{"compound": "Pb2SeTe", "space_group": "R-3m", "system": "-3% biaxial strain in the (0001) plane", "method": "DFT-r2SCAN", "volume [Å³/atom]": 31.1}
{"compound": "Ga2TeS", "space_group": "R3m", "method": "r2SCAN+D3(BJ)", "volume [Å³/atom]": 25.8}
{"compound": "La2Au", "space_group": "Immm", "method": "DFT-PBEsol", "volume [Å³/atom]": 31.0}
{"compound": "BaPdAgGa", "space_group": "R3m", "method": "DFT-PBEsol", "volume [Å³/atom]": 24.2}
{"compound": "InAlPAs", "space_group": "P3m1", "method": "MACE-MPA-0 (machine-learned potential)", "volume [Å³/atom]": 24.9}
{"compound": "Si3Se4", "space_group": "Pbam", "method": "DFT-PBEsol", "volume [Å³/atom]": 20.2}
{"compound": "Ca2PbTe3", "space_group": "Immm", "method": "PET-OMAD-S (machine-learned potential)", "volume [Å³/atom]": 32.2}
{"compound": "Mg2WRh3", "space_group": "P4/mmm", "method": "r2SCAN+D3(BJ)", "volume [Å³/atom]": 14.4}
{"compound": "WMoSn", "space_group": "I4/mmm", "method": "DFT-HSE06", "volume [Å³/atom]": 18.5}
{"compound": "CoRh2Pt", "space_group": "I-4m2", "method": "DFT-HSE06", "remark": "doubtful", "volume [Å³/atom]": 13.9}
{"compound": "Be2SSe", "space_group": "P-4m2", "method": "HSE12s", "volume [Å³/atom]": 15.5}
{"compound": "SrSn2Ge2", "space_group": "P-3m1", "method": "DFT-PBEsol", "volume [Å³/atom]": 27.1}